At the scalar-relativistic LDA level, an isolated pair of neutral Cl and V atoms (lowest electronic state found, relative to the separate atoms) (remark: not checked against measurements) shows an interaction energy (0.5 Å apart) of 823.2 eV, an interaction energy (0.6 Å apart) of 487.9 eV, an interaction energy (0.7 Å apart) of 299.3 eV, an interaction energy (0.8 Å apart) of 178.7 eV, an interaction energy (0.9 Å apart) of 106.8 eV and an interaction energy (1 Å apart) of 66.03 eV.
At the scalar-relativistic MP2 level, an isolated system of one neutral argon atom and one neutral cadmium atom (lowest electronic state found, relative to the separated-atom limit) (remark: not checked against measurements; the basis may hold a barely bound electron too tightly) shows an interaction energy (0.45 Å apart) of 2099.0 eV.
At the scalar-relativistic MP2 level, an isolated pair of neutral H and Na atoms (lowest electronic state found, relative to the separate atoms) (remark: not checked against measurements) shows an interaction energy (1.2 Å apart) of 1.014 eV, an interaction energy (1.3 Å apart) of 0.026 eV and an interaction energy (1.4 Å apart) of -0.666 eV.
According to scalar-relativistic Hartree-Fock, an isolated system of one neutral neon atom and one neutral copper atom (lowest electronic state found, relative to the separated-atom limit) (remark: not checked against measurements) has an interaction energy (0.45 Å apart) of 771.1 eV, an interaction energy (0.5 Å apart) of 559.8 eV, an interaction energy (0.6 Å apart) of 315.8 eV, an interaction energy (0.7 Å apart) of 190.2 eV, an interaction energy (0.8 Å apart) of 118.7 eV and an interaction energy (0.9 Å apart) of 73.89 eV.
At the scalar-relativistic PBE0 level, an isolated pair of neutral Sc and Te atoms (lowest electronic state found, relative to the separate atoms) (remark: not checked against measurements) shows an interaction energy (2 Å apart) of -0.303 eV and an interaction energy (2.2 Å apart) of -2.707 eV.
At the scalar-relativistic Hartree-Fock level, an isolated pair of neutral H and Sb atoms (lowest electronic state found, relative to the separate atoms) (remark: not checked against measurements) shows an interaction energy (1.2 Å apart) of 2.600 eV, an interaction energy (1.3 Å apart) of 0.656 eV and an interaction energy (1.4 Å apart) of -0.531 eV.
According to scalar-relativistic LDA, an isolated system of one neutral molybdenum atom and one neutral barium atom (lowest electronic state found, relative to the separated-atom limit) (remark: not checked against measurements) has an interaction energy (0.8 Å apart) of 640.4 eV, an interaction energy (0.9 Å apart) of 406.4 eV, an interaction energy (1 Å apart) of 263.7 eV, an interaction energy (1.1 Å apart) of 171.0 eV, an interaction energy (1.2 Å apart) of 112.2 eV and an interaction energy (1.3 Å apart) of 72.94 eV.
According to scalar-relativistic LDA, an isolated system of one neutral zinc atom and one neutral germanium atom (lowest electronic state found, relative to the separated-atom limit) (remark: not checked against measurements) has an interaction energy (2 Å apart) of -0.697 eV and an interaction energy (2.2 Å apart) of -1.246 eV.
According to scalar-relativistic r2SCAN, an isolated system of one neutral cobalt atom and one neutral indium atom (lowest electronic state found, relative to the separated-atom limit) (remark: not checked against measurements; r2SCAN's free Co atom has a configuration that isn't the lowest in CCSD(T)) has an interaction energy (1 Å apart) of 150.8 eV, an interaction energy (1.1 Å apart) of 97.21 eV, an interaction energy (1.2 Å apart) of 62.39 eV, an interaction energy (1.3 Å apart) of 39.62 eV, an interaction energy (1.4 Å apart) of 25.19 eV and an interaction energy (1.5 Å apart) of 15.93 eV.
At the scalar-relativistic ωB97M-V level, an isolated system of one neutral manganese atom and one neutral antimony atom (lowest electronic state found, relative to the separated-atom limit) (remark: not checked against measurements) shows an interaction energy (2.2 Å apart) of 0.047 eV and an interaction energy (2.4 Å apart) of -0.450 eV.
At the scalar-relativistic MP2 level, an isolated system of one neutral boron atom and one neutral gallium atom (lowest electronic state found, relative to the separated-atom limit) (remark: not checked against measurements) shows an interaction energy (0.35 Å apart) of 885.8 eV, an interaction energy (0.4 Å apart) of 642.5 eV, an interaction energy (0.45 Å apart) of 470.4 eV, an interaction energy (0.5 Å apart) of 344.6 eV, an interaction energy (0.6 Å apart) of 188.4 eV and an interaction energy (0.7 Å apart) of 109.3 eV.
According to scalar-relativistic ωB97M-V, an isolated system of one neutral rubidium atom and one neutral antimony atom (lowest electronic state found, relative to the separated-atom limit) (remark: not checked against measurements) has an interaction energy (2.2 Å apart) of 2.831 eV, an interaction energy (2.4 Å apart) of 1.297 eV, an interaction energy (2.6 Å apart) of 0.133 eV, an interaction energy (2.8 Å apart) of -0.549 eV and an interaction energy (3 Å apart) of -1.003 eV.
At the scalar-relativistic ωB97M-V level, an isolated pair of neutral Sb and La atoms (lowest electronic state found, relative to the separate atoms) (remark: not checked against measurements) shows an interaction energy (0.35 Å apart) of 10251.0 eV, an interaction energy (0.4 Å apart) of 7136.6 eV, an interaction energy (0.45 Å apart) of 5104.5 eV, an interaction energy (0.5 Å apart) of 3736.7 eV, an interaction energy (0.6 Å apart) of 2051.1 eV and an interaction energy (0.7 Å apart) of 1227.7 eV.
At the scalar-relativistic Hartree-Fock level, an isolated system of one neutral sulfur atom and one neutral zinc atom (lowest electronic state found, relative to the separated-atom limit) (remark: not checked against measurements) shows an interaction energy (0.5 Å apart) of 934.6 eV, an interaction energy (0.6 Å apart) of 524.1 eV, an interaction energy (0.7 Å apart) of 290.1 eV, an interaction energy (0.8 Å apart) of 168.2 eV, an interaction energy (0.9 Å apart) of 103.0 eV and an interaction energy (1 Å apart) of 65.87 eV.
According to scalar-relativistic CCSD(T), an isolated system of one neutral magnesium atom and one neutral bromine atom (lowest electronic state found, relative to the separated-atom limit) (remark: not checked against measurements) has an interaction energy (0.2 Å apart) of 8043.1 eV, an interaction energy (0.25 Å apart) of 5050.4 eV, an interaction energy (0.3 Å apart) of 3305.0 eV, an interaction energy (0.35 Å apart) of 2243.4 eV, an interaction energy (0.4 Å apart) of 1581.0 eV and an interaction energy (0.45 Å apart) of 1154.9 eV.
At the scalar-relativistic CCSD(T) level, an isolated system of one neutral palladium atom and one neutral tin atom (lowest electronic state found, relative to the separated-atom limit) (remark: not checked against measurements) shows an interaction energy (2.2 Å apart) of -2.353 eV.
At the scalar-relativistic PBE0 level, an isolated pair of neutral V and Xe atoms (lowest electronic state found, relative to the separate atoms) (remark: not checked against measurements) shows an interaction energy (2.2 Å apart) of 1.795 eV, an interaction energy (2.4 Å apart) of 0.754 eV, an interaction energy (2.6 Å apart) of 0.299 eV, an interaction energy (2.8 Å apart) of 0.109 eV and an interaction energy (3 Å apart) of 0.033 eV.
At the scalar-relativistic r2SCAN level, an isolated system of one neutral copper atom and one neutral zirconium atom (lowest electronic state found, relative to the separated-atom limit) (remark: not checked against measurements) shows an interaction energy (0.25 Å apart) of 11717.6 eV, an interaction energy (0.3 Å apart) of 7531.5 eV, an interaction energy (0.35 Å apart) of 5041.8 eV, an interaction energy (0.4 Å apart) of 3515.2 eV, an interaction energy (0.45 Å apart) of 2502.8 eV and an interaction energy (0.5 Å apart) of 1828.2 eV.
At the scalar-relativistic PBE0 level, an isolated system of one neutral silicon atom and one neutral mercury atom (lowest electronic state found, relative to the separated-atom limit) (remark: not checked against measurements) shows an interaction energy (0.6 Å apart) of 905.7 eV, an interaction energy (0.7 Å apart) of 542.7 eV, an interaction energy (0.8 Å apart) of 339.5 eV, an interaction energy (0.9 Å apart) of 213.0 eV, an interaction energy (1 Å apart) of 133.7 eV and an interaction energy (1.1 Å apart) of 84.75 eV.
At the scalar-relativistic MP2 level, an isolated pair of neutral He and F atoms (lowest electronic state found, relative to the separate atoms) (remark: not checked against measurements) shows an interaction energy (0.25 Å apart) of 295.8 eV, an interaction energy (0.3 Å apart) of 191.4 eV, an interaction energy (0.35 Å apart) of 127.3 eV, an interaction energy (0.4 Å apart) of 86.81 eV, an interaction energy (0.45 Å apart) of 60.66 eV and an interaction energy (0.5 Å apart) of 43.55 eV.
According to scalar-relativistic PBE0, an isolated system of one neutral vanadium atom and one neutral strontium atom (lowest electronic state found, relative to the separated-atom limit) (remark: not checked against measurements) has an interaction energy (0.6 Å apart) of 854.6 eV, an interaction energy (0.7 Å apart) of 515.0 eV, an interaction energy (0.8 Å apart) of 314.6 eV, an interaction energy (0.9 Å apart) of 194.0 eV, an interaction energy (1 Å apart) of 124.2 eV and an interaction energy (1.1 Å apart) of 79.97 eV.
According to scalar-relativistic r2SCAN, an isolated system of one neutral zinc atom and one neutral iridium atom (lowest electronic state found, relative to the separated-atom limit) (remark: not checked against measurements) has an interaction energy (0.8 Å apart) of 454.2 eV and an interaction energy (0.9 Å apart) of 272.5 eV.
According to scalar-relativistic CCSD(T), an isolated system of one neutral scandium atom and one neutral barium atom (lowest electronic state found, relative to the separated-atom limit) (remark: not checked against measurements) has an interaction energy (1.6 Å apart) of 21.10 eV, an interaction energy (1.8 Å apart) of 10.48 eV and an interaction energy (2.6 Å apart) of 0.880 eV.
At the scalar-relativistic PBE0 level, an isolated system of one neutral krypton atom and one neutral hafnium atom (lowest electronic state found, relative to the separated-atom limit) (remark: not checked against measurements; lacks spin-orbit coupling, which matters here) shows an interaction energy (1.1 Å apart) of 142.4 eV, an interaction energy (1.2 Å apart) of 95.40 eV, an interaction energy (1.3 Å apart) of 64.27 eV, an interaction energy (1.4 Å apart) of 43.88 eV, an interaction energy (1.5 Å apart) of 30.23 eV and an interaction energy (1.6 Å apart) of 20.97 eV.